crystal & system & theory & d(Sc–C) of the breaking bond [Å] & MBO(Sc–C) for the breaking bond & d(H–Si) of the breaking bond [Å] & MBO(H–Si) for the breaking bond & forming Sc–Si bond length [Å] & forming-bond Sc-Si Mayer BO \\
\hline
transition state of the gas-phase silylation Sc(Me-amd)Cp2 + SiH4 → Sc(Me-amd)(SiH3)Cp + CpH & singlet path; Me-amd: N,N'-dimethylacetamidinate & ωB97X-D3(BJ) & 2.60 & 1.00 & 2.05 & 0.21 & 2.79 & 0.65 \\